Calculations on HfTiN2 [R-3m] with anisotropic Eliashberg theory in r2SCAN yield an anisotropic Migdal–Eliashberg critical temperature Tc calculated with r²SCAN of 11.4 K.

With anisotropic Eliashberg theory in r2SCAN, we obtain for HfHg [No. 129] an anisotropic Migdal–Eliashberg critical temperature Tc calculated with r²SCAN of 4.6 K.

Calculations on PtRu3 [No. 187] with anisotropic Eliashberg theory in r2SCAN yield an anisotropic Migdal–Eliashberg critical temperature Tc calculated with r²SCAN of 0.8 K.

Calculations on AsTe2Ti2 [No. 166] with anisotropic Eliashberg theory in r2SCAN yield an anisotropic Migdal–Eliashberg critical temperature Tc calculated with r²SCAN of 0.0 K.

With anisotropic Eliashberg theory in r2SCAN, we obtain for C2HfTa [No. 166] an anisotropic Migdal–Eliashberg critical temperature Tc calculated with r²SCAN of 3.8 K.